Calculated properties

- hydroxyl-covered monoclinic HfO<sub>2</sub>(-111) with OH densities of 2.3 nm⁻² (terminal) and 2.3 nm⁻² (bridging), O atom (in H3OSi; bonded to H and Si, and to Hf of the surface) of the adsorbed product of the step O-SiH2(NEt2)* + H2O → O-SiH2(OH)* + HNEt2 (earlier: SiH2(NEt2)2 binds at O-H and loses NEt2 as HNEt2), at a coverage of 0.76/nm²: r2SCAN on r2SCAN+rVV10 geometries (remark: the product may have lower forms) atoms-in-molecules (AIM) charge on O in the ground state -1.42 e, Bader charge on O in the core-hole state, including the charge of the hole -0.88 e, adsorbate's uptake of Bader electrons in response to core ionisation (overstates the charge transfer) 0.22